First-principles data

Within GGA-PBE, CuPt-type GaAs0.5Sb0.5(11-20) (6.4 Å film) is found to have a surface energy of 0.48 J/m².
Within r²SCAN, an atomically thin sheet of trigonal ZrAsBr (space group P3m1, #156) (3 layers) (remark: doubtful) is found to have a hole mass (harmonic mean over directions) of 1.047 m_e.
Within vdW-DF-C09, Sb replacing S (SbS) (site 1 of 4) in monoclinic Zn3S2Se (space group Cm, #8) (8.33% Sb) is found to have a net spin moment of the cell of 0.974 μB and a largest spin moment on one atom of 0.425 μB.
Within GGA-PBEsol, PbSi5C6 (space group P3m1) is found to have a lattice constant a of 3.181 Å and a lattice constant c of 15.78 Å.